Calculated properties

Calculations on Mo (space group Im-3m, No. 229) with RPBE (remark: not checked against measurements) yield a Mo Frenkel pair formation energy for well-separated defects of 10.02 eV.